DFT results

Compound & Space group & Method & Remark & Result \\
\hline
Ca$_{3}$Pd$_{2}$Zn$_{2}$As$_{4}$ & P$\bar{3}$m1 & r2SCAN & - & incompressibility 72 GPa \\
ScVF$_{7}$ & Cmcm & r²SCAN+U & - & formation energy from the elements -3.56 eV/atom \\
Y2Rh3Ga9 & Cmcm & r2SCAN & - & average Bader volume of Y 15.2 Å^3; average Bader volume of Rh 19.7 Å^3; average Bader volume of Ga 15.6 Å^3 \\
Sr2NAt & R-3m & r²SCAN+rVV10 & - & mean Bader charge on strontium atoms 1.41 e; mean Bader charge on nitrogen atoms -2.02 e; mean Bader charge on astatine atoms -0.80 e \\
ThPu$_{2}$N$_{4}$ & Cmcm & r2SCAN & - & Th-6d N(E$_{F}$) per eV per Th atom 0.021; Th-5f N(E$_{F}$) per eV per Th atom 0.018; Pu-6d N(E$_{F}$) per eV per Pu atom 0.025; Pu-5f N(E$_{F}$) per eV per Pu atom 0.31; N-2p N(E$_{F}$) per eV per N atom 0.041 \\
TlLu$_{2}$F$_{7}$ & Cmmm & r2SCAN & - & lutetium 4f occupation number per atom 14; normalized first moment of the occupied Lu 4f projected density of states about the VBM -0.61 eV; fluorine 2p occupation number per atom 5.6; normalized first moment of the occupied F 2p projected density of states about the VBM -2.42 eV \\
La$_{2}$CoCu & Amm2 & r2SCAN & - & lanthanum 5d occupation number per atom 2.4; centre of gravity of the occupied La 5d states with respect to the Fermi energy -1.71 eV; lanthanum 4f occupation number per atom 0.2; centre of gravity of the occupied La 4f states with respect to the Fermi energy -1.35 eV; cobalt 3d occupation number per atom 7.8; centre of gravity of the occupied Co 3d states with respect to the Fermi energy -1.78 eV \\
Ba$_{2}$MgO$_{3}$ & C2/c & r2SCAN & - & E(VB) − E(VB−1) 0.00 eV \\
diamminedichloroplatinum(II) & P$\bar{1}$ & r²SCAN+rVV10 & - & NN N–H separation 1.02 Å; NN Pt–N separation 2.04 Å; NN Pt–Cl separation 2.32 Å \\
SrVHO$_{2}$ & P4/mmm & r²SCAN shifted to the HSE06 gap & - & refractive index perpendicular to the c axis at 589 nm 2.31; c-axis refractive index at 589 nm 2.23 \\
YAg$_{2}$SbSe$_{4}$ & P2/m & r2SCAN & - & electron density-of-states effective mass 0.34 m0; effective density of states in the conduction band at 300 K 5e+18 per cm³; energy separation to the next conduction band 1.36 eV; effective mass (holes) 0.20 m0; hole density-of-states effective mass 0.29 m0; effective DOS N$_{v}$ (T = 300 K) 4e+18 per cm³ \\
Ni$_{8}$IrS$_{8}$ & Fm$\bar{3}$m & r2SCAN & - & formation energy from the elements -0.47 eV/atom \\
CaBeB$_{2}$O$_{5}$ & P2$_{1}$/c & r2SCAN & - & average Bader volume of Ca 11.9 Å^3; average Bader volume of Be 1.3 Å^3; average Bader volume of B 1.3 Å^3; average Bader volume of O 13.2 Å^3 \\
Tb2S3 & Pnma & r2SCAN & 4f levels left out & rate of change of the band gap with pressure -39.0 meV/GPa; calculated band gap volume deformation potential 3.29 eV; calculated rate of change of the minimum vertical gap with the natural logarithm of volume 3.29 eV; bulk modulus B 84.4 GPa \\
Ba$_{3}$Zn$_{8}$In$_{3}$ & Immm & r2SCAN & - & ħω_p 3.53 eV; root-mean-square Fermi velocity 4.35 ×10⁵ m/s; electrical resistivity times electron MFP 21.2 ×10⁻¹⁶ Ω m²; lowest free-carrier plasma energy 3.07 eV; ω$_{p}$,max 3.98 eV; ρ × λ (best axis) 16.1 ×10⁻¹⁶ Ω m² \\
Tl4Nd3DyS8 & R-3m & r²SCAN+rVV10 & - & average electron effective mass 0.94 m0 \\